First-principles data

formula & symmetry & case & method & remark & result & observed \\
\hline
a Si dangling bond (backed by two C and one O) near the interface of SiO2 on 3C-SiC(001) & - & 0.8 Å into the 3C-SiC from interface 2, total charge 0, reaction: Si• + H2 → Si-H + H & RPBE & one path at one site in one model; the same calculation in HSE06 missed its lab check & E$_{a}$,fwd 1.57 eV; reverse reaction barrier 0.12 eV; energy change of the reaction (products minus reactants) 1.45 eV & - \\
zinc-blende ZnS & - & sulfur-site phosphorus (P$_{\mathrm{S}}$), net spin 1 μB at charge 0 and 0 μB at charge -1 & DD-r²SCAN & - & (0/1-) level relative to the valence band maximum 1.07 eV; (0/1-) level's depth below the conduction band minimum 2.87 eV & ZnS (phase not stated): defect level above the valence band = 550 meV, or 0.55 eV (for P, acceptor) \\
reactant complex (RC) of the protolysis In(CH$_{3}$O)$_{2}$F(g) + CH$_{3}$OH(g) → In(CH$_{3}$O)$_{3}$(g) + HF(g) & - & singlet & ωB97M-V//ωB97X-D3(BJ) & not checked against measurements & relative enthalpy at 298 K (vs. separated reactants) -84.8 kJ/mol & - \\
t-ZrO$_{2}$ (101) slab in vacuum (P42/nmc, 6 cation layers) & - & indexed on a 3.6 × 3.6 × 5.2 Å cell, bare, doped with 2 Sm for Zr and 1 O vacancy per 45 Å² cell, dopants in the second cation layer & r²SCAN on r²SCAN+rVV10 geometries & not checked against measurements & solution energy of Sm taking up bixbyite Sm$_{2}$O$_{3}$ and giving off monoclinic ZrO$_{2}$ -0.573 eV per Sm; ΔE$_{vac}$(doped) − ΔE$_{vac}$(undoped) with ΔE$_{vac}$ taken as dopant-side face minus far face -1.14 eV & - \\
zinc-blende SiGe & - & silicon-site tantalum (Ta$_{\mathrm{Si}}$), an ordered alloy, charge -1, spin 1, about Td symmetry, nucleus: Si with 4 Ge at 2.40 Å, 6.8 Å from the atom with the most spin, mean of 12 alike & HSE06 & - & Voronoi atomic spin population ρ 0.001 electrons & - \\
aluminum nitride & - & zirconium-scandium pair (Zr$_{\mathrm{Al}}$–Sc$_{\mathrm{Al}}$), charge -1, spin 1, about Cs symmetry, nucleus: Zr with 5 N at 2.09 to 2.71 Å, part of the defect and with the most spin & HSE06 & hardly checked against measurements for such a metal; much of the isotropic part may be the PAW potential's error; the isotropic part is numerically unsure by about 3 MHz; the orbital term is left out, and may be large; the isotropic part lacks core polarization & zirconium-91 principal hyperfine coupling (smallest in magnitude) 6.55 MHz; ⁹¹Zr hyperfine interaction tensor eigenvalue of second-largest magnitude 27.0 MHz; ⁹¹Zr principal hyperfine coupling constant of largest magnitude 27.3 MHz & - \\
parallel bilayer of Sb2Te3 in AbCaB CaBcA stacking & - & sites lettered from the bottom, anions in capitals & r²SCAN+rVV10 & - & interlayer spacing d (between the facing atomic planes) 2.993 Å; interlayer shear mode of rigid layers 13.6 cm^-1; layer-breathing mode (LBM) frequency for rigid layers 18.2 cm^-1 & - \\
amorphous Si$_{3}$N$_{4}$ surface with F and NH densities of 4.3 and 4.3 nm⁻², respectively & - & Cl atom (bonded to Zr; one of 4 alike) of intact adsorbed ZrCl4, coverage 0.86 per nm² & r²SCAN+rVV10 & one small patch, and a learned potential made the glass; the surface is metastable, as it has a lower form & internuclear distance of the chlorine-zirconium bond 2.37 Å; z − z(top heavy atom of the adsorbate-free surface) 1.8 Å & - \\
V_O+H complex in a-SnZnO with Sn:Zn = 1:1 & - & - & HISS & a learned potential made the glass; not checked against measurements; some of its traps are shallow in r2SCAN, and may ionise in a larger cell & standard deviation of the ε(+1/-1) transition level across defect sites 0.40 eV; SD of the (+1/-1) CTL over sites, with any downhill hop taken in both charge states 0.25 eV & - \\
m-hafnia & - & copper-aluminum pair (Cu$_{\mathrm{i}}$–Al$_{\mathrm{Hf}}$), charge +1, spin 1/2, about C1 symmetry, nucleus: O with 1 Cu at 1.90 Å, 1 Al at 2.13 Å and 2 Hf at 2.18 to 2.25 Å, 1.9 Å from the atom with the most spin & HSE06 & - & p-orbital spin population in the atom's PAW sphere 0.080 electrons & - \\
vapor-phase conversion of MoI$_{4}$ to Mo(N(CH$_{3}$)$_{2}$)I3 by protonolysis with HN(CH$_{3}$)$_{2}$ (byproduct HI) & - & - & ωB97X-D3(BJ) & - & length of the new molybdenum–nitrogen bond in the first reaction product 1.85 Å; Mayer bond order (MBO) of the newly formed Mo–N bond in the first product 1.22; q$_{Hirshfeld}$(Mo) in product 1 0.44 e; distance between the newly bonded H and I atoms in the second product 1.61 Å; Mayer bond order of the second product's new hydrogen–iodine bond 0.99 & - \\
Os & P63/mmc & Ti migration by the vacancy mechanism, on Os's site, paired with a vacancy of Os & RPBE on r²SCAN geometries & the same calculation in r2SCAN missed its lab check on differences between solutes & E$_{a}$ for diffusion, equilibrium c$_{v}$ 5.96 eV; Q at fixed vacancy concentration 2.88 eV & - \\
an O vacancy with added N near the interface of amorphous HfO2 on amorphous Al2O3 & - & 0.1 Å into the amorphous Al2O3 from interface 1 & TASK & one site in one model; the glass itself may hold the carrier; the defect moves or rebonds away from this site; includes a wider rearrangement of the stack; an unsure charge correction; its depth differs with its charge; the same calculation in HSE06 missed its lab check & E(+4/+2) − E$_{V}$, with E$_{V}$ of amorphous HfO$_{2}$ 0.58 eV & - \\
trigonal diniobium nitride & P-31m, trigonal & migration of the iridium interstitial & r2SCAN & - & Bader charge on Ir at the saddle point -1.38 e; magnetic moment of Ir at the transition state 0 μB; saddle-point relaxation volume 17.7 Å3; d$_{min}$(Ir-Nb) at the TS 2.25 Å; d$_{min}$(Ir-N) at the TS 2.79 Å & - \\
silicon & - & tellurium-tin pair (Te$_{\mathrm{Si}}$–Sn$_{\mathrm{Si}}$), net spin 0 μB at charge +2 and 1 μB at charge +1 & HSE06 & such values missed their lab check & emission FWHM at 0 K for electron capture in charge state +2 0.05 eV; emission bandwidth at 0 K for hole capture by a center of charge +1 0.07 eV & - \\
decomposition of chemisorbed or physisorbed SiHF to surface-bound SiF and H on Co/Si-terminated CoSi$_{2}$(110) & - & - & rev-vdW-DF2 & - & Si–H distance in the transition state, breaking bond 2.30 Å; absolute value of the transition-state imaginary frequency, frozen slab 373 cm^-1; transition-state net Bader charge of the adsorbate 0.05 e; ΔZPE‡ (forward) -0.06 eV & - \\
clean GaN(10-10) & - & ordered monolayer of the thiol C6HF5S (R-SH → RS* + H*, R = pentafluorophenyl, H* on a surface anion), 3.04 molecules per nm², 1 per cell & optB88-vdW on rev-vdW-DF2 geometries & not checked against measurements & per-molecule reaction energy ΔE$_{r}$ (from the uncoated surface and gaseous reactant, ΔE$_{r}$ < 0 favorable) -3.36 eV & - \\
HZO & Pc, monoclinic & hafnium-site tungsten (W$_{\mathrm{Hf}}$), polar orthorhombic phase, Hf and Zr in alternate (001) planes, charge -2, spin 1, about C1 symmetry, nucleus: O with 2 Zr at 1.99 to 2.10 Å and 1 W at 2.07 Å, 2.07 Å from the atom with the most spin & HSE06 & this charge is never the stable one; the sign means little, as η is near 1 & ¹⁷O quadrupolar coupling constant C$_{Q}$ -1.92 MHz; quadrupolar asymmetry parameter η$_{Q}$ 0.98 & - \\
α-Al$_{2}$O$_{3}$(0001) slab with a fluorinated surface holding 10.2 F per nm² & - & reaction Al* + 3 F* + HCl(g) → Al vacancy + AlF2Cl(g) + HF(g) at a top Al atom (originally bonded to 3 F and 3 O), in a rebuilt form of the surface, 1.37 nm² cell & ωB97M-V//r²SCAN+rVV10 & r2SCAN+rVV10 missed its lab check on which materials etch; the surface has many rebuilt forms, and lower ones may exist & overall energy of reaction per atom etched 4.86 eV & - \\
amorphous GaZnO_x (Ga/Zn = 5/1) & - & O atom (bonded to 3 Ga; 2.94 Å from the defect) at an O vacancy (charge +2; the missing O was bonded to 3 Ga; nearest metals Ga at 2.1 Å, Ga at 2.6 Å, Ga at 2.7 Å, Ga at 2.9 Å and Ga at 3.8 Å) & HSE06 on r²SCAN geometries & such values missed their lab check; a learned potential made the glass; includes a lasting rearrangement of the glass & C_Q(¹⁷O) 6.94 MHz & - \\
trimethylsilylated α-cristobalite SiO$_{2}$(101) (2.4 OSiMe3/nm², 2.4 OH/nm²) & - & band of the Hf-Cl stretch of Cl bonded to Hf (2 modes per cell) at the reacting site after the step O-H* + HfCl4 → O-HfCl3* + HCl, 1.6 nm² cell & PBEsol & not checked against measurements; one of several forms of this termination; the product may have lower forms; less sure, as it couples to atoms that were held; rough, from few k-points & integrated IR absorption intensity per cell, summed over both in-plane polarisations 150 km/mol & - \\
pristine p(2×2)-reconstructed Ge(100) with buckled dimers & - & surface Ge atom (bonded to 3 Ge, and to Cl of the adsorbate; 0.5 Å below the adsorbate-free surface's top heavy atom; one of 2 alike) beside the adsorbed product of the step MoO2Cl* → MoO2* + Cl* (earlier: MoO2Cl2 dissociates at its bond to Cl), coverage 0.78 per nm² & PBEsol ΔSCF on r²SCAN+rVV10 geometries & its lab check passed, but had no case like this; a 3p hole stands in for the 3d one; the product may have lower forms & Ge 3d5/2 BE (vs. E$_{vac}$ of the adsorbate-free surface, one-point calibration to experiment) 34.29 eV; Ge 3d5/2 relative binding energy (substrate line set to zero) 0.46 eV & - \\
single-layer MoS$_{2}$ in which S has been replaced by Cl at a density of 2.9 per square nanometre & - & recoil ejection of MoCl2 from the surface, kick along the outward normal to the group MoCl2 as a whole with ligands that it shared with its neighbours, which has 4 Mo-S and 4 Cl-Mo bonds to the surface and whose Mo lies 1.90 Å below the highest atom, 1.40 nm² cell at 0 K, one trajectory after a recoil of 13.12 eV & r²SCAN molecular dynamics & - & local moment μ(MoCl$_{2}$) (within atomic spheres, t = 14.8 fs) 0.48 μB; local moment μ(MoCl$_{2}$) (within atomic spheres, t = 30.71 fs) 1.51 μB; local moment μ(MoCl$_{2}$) (within atomic spheres, t = 49.44 fs) 2.28 μB; local moment μ(MoCl$_{2}$) (within atomic spheres, t = 72.46 fs) 2.34 μB; local moment μ(MoCl$_{2}$) (within atomic spheres, t = 97.45 fs) 2.46 μB; local moment μ(MoCl$_{2}$) (within atomic spheres, t = 125.57 fs) 2.77 μB & - \\
wurtzite GaN with Zn on 8.33% of the cation sites and Hf on 8.33% of the cation sites & - & (0001) film at 0% biaxial strain, one quasi-random Ga40Zn4Hf4N48 cell, uniform polarization reversal through the layered hexagonal structure & r2SCAN & not checked against measurements & transition-state energy for polarization switching, relative to the initial polar state 446.8 meV per formula unit; energy of the switched state relative to the initial state, with the dopant sites unchanged 1.1 meV per formula unit; P$_{sp}$ (half the switching charge along c) 127.1 μC/cm² & - \\